First-principles data

At the r2SCAN+rVV10 with HSE06 band edges level, Ga2Se3(010) with a Rb2HgO2(001) overlayer shows a band offset VBM(film) − VBM(substrate) of 1.09 eV and a band offset CBM(film) − CBM(substrate) of 2.43 eV. According to HSE06 with r2SCAN's spin-orbit shift, PtTeSe on Sb2Te2Se has a computed energy gap of the bottom layer of 0.762 eV and a computed energy gap of the top layer of 1.13 eV.